Computed values

## zircon (ZrSiO4), In-for-Zr substitution (InZr), with the pure elements as reservoirs
r²SCAN with HSE06 band edges results
remark: not checked against measurements
formation energy for E_F in the middle of the band gap: 6.37 eV
energetically most favorable charge state, Fermi level halfway between VBM and CBM: -1 e

## bare W(110), C atom (bonded to 3 H and Si, and to W of the surface) of intact adsorbed SiMe3(NHSiMe3), coverage 0.88 per nm²
RPBE ΔSCF on r²SCAN+rVV10 geometries results
remark: its lab check passed, but had no case like this; at best metastable, as a reacted form is lower
BE(C 1s) relative to the Fermi edge with single-line experimental calibration: 283.98 eV

## K single atom + V_S(top) in free-standing 1H-WS2 monolayer
r²SCAN+rVV10 results
remark: not checked against measurements
penetration barrier from above, relative to the landing site: 11.18 eV
through-sheet diffusion barrier from below, starting at the landing site: 10.80 eV

## Si(100)-(2×1), with one OH and one H on each dimer, and every OH on the same side of the row, reaction aniline → NHPh* + H* (by N-H scission, opening one of the surface's Si-Si bonds), 1.18 nm² cell
r²SCAN+rVV10 results
remark: this method missed its lab check on barriers; the saddle covers only part of the step
E_a from the adsorbed state: 1.27 eV
transition-state energy referenced to the reactants at infinite separation: 0.51 eV

## Al(CH3CH(CH2)CH3)3* + TiF4* → Al(CH3CH(CH2)CH3)3F* + TiF3* on the Al-terminated γ-TiAl(110) surface
rev-vdW-DF2 results
remark: a lower path, on which other bonds change too, may exist; a much lower path may exist; further bonds break past the saddle
Ti-F bond length in the transition state (breaking bond): 2.33 Å
aluminum-fluorine distance in the activated complex (bond being formed): 2.57 Å
transition-state imaginary-mode wavenumber with immobile slab atoms, sign dropped: 72 1/cm
total net Bader charge of the adsorbed species in the TS geometry: -1.86 e
zero-point energy correction to the forward activation energy: -0.03 eV

## gas-phase dissociation CuCp(OH) → CuCp + OH
PBE0-D3(BJ)//ωB97X-D3(BJ) results
remark: not checked against measurements; the double hybrid and the other functionals disagree
BDE at 0 K: 2.97 eV

## bare Ru(0001), reaction [C7H5O]* + Ru(tmm)(CO)3 → [C7H5O]Ru(tmm)(CO)2* + CO (Ru(tmm)(CO)3 = tricarbonyl(trimethylenemethane)ruthenium) at a full inhibitor layer of benzaldehyde (bound by benzaldehyde → C7H5O* + ½ H2; 2.5 per nm²), 1.57 nm² cell
optB88-vdW//r²SCAN+rVV10 results
remark: not checked against measurements; an unconfirmed saddle
transition-state energy referenced to the reactants at infinite separation: 0.84 eV
E_a from the adsorbed state: 1.70 eV

## gas-phase dissociative ionization e⁻ + SiF2(NMe2) → SiF(NMe2) + F⁺ + 2 e⁻
CCSD(T)//ωB97X-D3(BJ) results
remark: not checked against measurements
thermodynamic threshold energy at 0 K: 21.78 eV

## a single Cu adatom on Mo(110) with Sb in a quarter of its top layer
r²SCAN+rVV10 results
remark: not checked against measurements; a lower site may have been missed; the added element's arrangement is assumed
E_d (hopping, easiest direction): 0.680 eV
E_a for exchange with a surface atom: 0.585 eV

## Ga dangling bond back-bonded to three N atoms near the Si3N4/GaN(1-100) interface, 0.7 Å into the GaN from interface 1, total charge 0, reaction: Ga• + H2 → Ga-H + H
LC-ωPBE results
remark: one path at one site in one model; the end was held apart, and is no minimum; not checked against measurements
ΔE = E_final − E_initial: 0.98 eV

## Cu/Cu(100), single adatom at a close-packed step with alternating Cu and Ti edge atoms
transition-state theory on RPBE with PBEsol's prefactor results
remark: the same calculation in r2SCAN+rVV10 missed its lab check on barriers; the added element's arrangement is assumed
hop frequency per pathway along the bottom of the step at 25 °C: 1.4e+07 s⁻¹
hop frequency per pathway along the bottom of the step at 100 °C: 1.7e+08 s⁻¹
hop frequency per pathway along the bottom of the step at 250 °C: 3e+09 s⁻¹
hop frequency per pathway along the bottom of the step at 400 °C: 1.5e+10 s⁻¹

## cubic Ir [Fm-3m], 1/2⟨110⟩ edge dislocation with an F interstitial, Burgers vector 1/2⟨110⟩, line along ⟨112⟩, glide plane (111), one defect per 9.4 Å of line
RPBE on PBEsol geometries results
remark: the same calculation in r2SCAN missed its lab check in other metals
binding energy to the dislocation (positive = attractive): 3.65 eV

## beta-Si3N4 [P63/m], Sb on N's site, charge +2, on the N site with 3 Si at 1.73 Å, atom: N with 3 Si at 1.86 Å and 1 Sb at 2.33 Å, 2.3 Å from the defect
HSE06 ΔSCF on r²SCAN geometries results
remark: such values missed their lab check
N 1s core-level shift relative to the same site in the perfect crystal: 2.35 eV
N 1s core-level binding energy shift relative to the average over N sites in the perfect crystal: 2.05 eV

## hafnon (HfSiO4), Si vacancy (VSi), charge -1, spin 1/2, about C1 symmetry, nucleus: Hf with 8 O at 2.08 to 2.26 Å, 3.08 Å from the atom with the most spin
PBEsol on HSE06 geometries results
remark: the isotropic part lacks core polarization
Hf-177 isotropic HFCC: -4.54 MHz
axial part (A∥ − A_iso)/2 of the ¹⁷⁷Hf hyperfine tensor: 0.62 MHz

## polar Pca2₁ ZrO2 with cation-site fractions of 6.25% Al and 6.25% Ta, stress-free, one quasi-random Zr28Al2Ta2O64 cell, lowest unconstrained path found for polarization reversal in 32 formula units
DFT-LDA results
remark: not checked against measurements; the saddle is unconfirmed
ferroelectric switching barrier: 13.3 meV per formula unit

## free-standing TiO2(001) thin film (rutile, P42/mnm, 10 cation layers), 2×2 cell, with 2 H2O taken up on each face per 84 Å² cell
PBEsol on r²SCAN+rVV10 geometries results
remark: not checked against measurements; sensitive to the arrangement of H
magnitude of the vacuum-level offset between the two faces: 0.00 eV

## BPSG (Si28B6P4O75 model, Si:B:P = 14:3:2), reaction Si-O + NH3 → Si-NH2 + H-O of one molecule with one Si-O bond, at one 1.61 Å bond picked as typical, with the attacked Si bonded to 4 O, and the leaving O to 2 Si at an angle of 139° to the bond
PBE0-D3(BJ) on r²SCAN+rVV10 geometries results
remark: not checked against measurements; the glass is a bond-switching model
reactant complex energy with respect to the isolated molecule and the empty glass: -0.44 eV

## amorphous silicon oxycarbide with 9% C and no H (modelled as Si42C10O64), one CO2 molecule, at one cell's lowest site, centred 2.97 Å from the nearest atom of the undisturbed glass, closest contact O to O 2.96 Å, at rest
r²SCAN+rVV10 results
remark: the glass is a bond-switching model; for the intact gas, which may also react with the glass
7th highest harmonic frequency of the guest (host atoms fixed): 80 1/cm
8th highest harmonic frequency of the guest (host atoms fixed): 70 1/cm
9th highest harmonic frequency of the guest (host atoms fixed): 40 1/cm

## the gas-phase dissociative ionization e⁻ + ScCl2(NHMe) → ScCl2 + NHMe⁺ (rearranged) + 2 e⁻
ωB97M-V//ωB97X-D3(BJ) results
remark: not checked against measurements; unsure, as CCSD(T) disagrees
thermodynamic threshold energy at 0 K: 9.98 eV

## Mn–Pt pair (neutral atoms, isolated), lowest electronic state found, relative to the separate atoms
scalar-relativistic PBE0 results
remark: not checked against measurements; lacks spin-orbit coupling, which matters here
interatomic potential energy U(r) at r = 1.6 Å: 6.224 eV
interatomic potential energy U(r) at r = 1.8 Å: 0.230 eV
interatomic potential energy U(r) at r = 2 Å: -2.081 eV

## F-doped amorphous In-Ga-O (one F_O, In:Ga = 3:1), at an O site originally bonded to Ga at 1.97 Å, In at 2.12 Å, In at 2.19 Å, In at 2.32 Å, Fermi level at the conduction band minimum, against ½F2 and ½O2
DFT (r2SCAN) results
remark: a learned potential made the glass; not checked against measurements; one site in one model
E_f (q = +1): -1.77 eV

## ZrSi2 [Cmcm], jump of one host Si atom into a neighboring Si vacancy, 3.48 Å jump with fractional vector -0.5, 0.2, 0, from the 4c Si site whose nearest neighbor is Si at 2.39 Å to the 4c Si site whose nearest neighbor is Si at 2.60 Å
PBEsol + a wind-force scattering model results
remark: the same calculation in r2SCAN missed its lab check; the scattering model may not suit this case; the calculated sign isn't robust; its sign is often wrong in transition metals
electron-wind parameter K = ρZ_wind for I ∥ jump vector, counted negative when the wind drives the atom along the electron flow: -21 uOhm cm

## amorphous SiO2 surface bearing 4.1 OH groups per nm², reaction O-[C4H12NSi]* + MoOF4 → O-MoOF3* + [C4H12NSi]F at a full inhibitor layer of bis(dimethylamino)dimethylsilane (bound by SiMe2(NMe2)2 + H* → SiC4H12N* + C2H7N; 2.1 per nm²), 1.45 nm² cell, gas at 10 Pa
transition-state theory on r²SCAN+rVV10 results
remark: not checked against measurements; one patch of a glass that a learned potential made; the slab has a lower form; with estimated vibrations
log₁₀ of the Arrhenius prefactor for the surface reaction starting from the adsorbed state, in s⁻¹, at 400 °C: 13.2
lg(k/s⁻¹) for the reaction starting from the adsorbed state, 400 °C: -2.2

## cubic BAs [F-43m], Ti-for-B substitution (TiB), neutral, 1 unpaired electron, Ti relaxed off the site, like an interstitial beside a vacancy
r²SCAN + T-matrix and Boltzmann transport results
remark: this method missed its lab check; leaves out scattering by the defect's spin or reorientation; rough, as its electronic state depends on the k-points
concentration of defects at which the phonon thermal conductivity at room temperature falls by 10%: 2e+17 per cm³
concentration of defects at which the phonon thermal conductivity at room temperature falls by 50%: 2e+18 per cm³